Simulation summary

Ba2Zn4AlGaGe2 (space group Amm2), constrained to the Ba2Zn4AlGaSn2 lattice; r2SCAN+rVV10; calculated band gap 0.00 eV
ZrPtGe (space group F-43m); LDA; formation energy from the elements -1.03 eV atom⁻¹
Li5Cu (space group P4/mmm); r2SCAN; cell volume per atom 17.5 Å³/atom
SrMg5P4 (space group P-3m1); DD-PBE0; calculated band gap 1.93 eV
KGaSi (space group P-6m2); r2SCAN (remark: doubtful); effective mass of electrons 0.50 m_0
TiV3 (space group P4/nmm); vdW-DF3-opt2; cell volume per atom 14.0 Å³/atom
Ga5Al3TeSe7 (space group P3m1), -1.5% isotropic strain within the (0001) plane; r2SCAN+D3(BJ); (0001) out-of-plane strain 0.811 %
WSnS2Se2 (space group P-3m1), constrained to the VSnS2Se2 lattice; rVV10 (remark: without LO-TO splitting); maximum zone-center phonon frequency (no LO-TO splitting) 340 cm-1
Hg4Zn2S3Se3 (space group P3m1), -0.75% biaxial strain in the (0001) plane; PET-OMAD-S (machine-learned potential); frequency of the lowest Γ-point optical mode (negative values denote imaginary frequencies) 16.62 cm-1
Hg5ZnSe2Te4 (space group P3m1); PET-OMAD-S (machine-learned potential) (remark: without LO-TO splitting); maximum zone-center phonon frequency (no LO-TO splitting) 183 cm-1
BeMg3SeTe2S (space group Cm); HSE06; calculated band gap 2.35 eV
LiCd2AlO4 (space group I-42m); AM05 (remark: doubtful: it includes the strain energy of another functional's geometry); formation energy from the elements -1.78 eV atom⁻¹